Computed values

ZrTaW2Si8 (space group C222), -1% uniaxial strain along [100] | DFT (r2SCAN) (remark: doubtful: it includes the strain energy of another functional's geometry) | strain-induced change in total energy 2.830 meV/atom
CoNi₂Sn (space group Fm-3m) | DFT-PBEsol | volume 12.6 Å^3/atom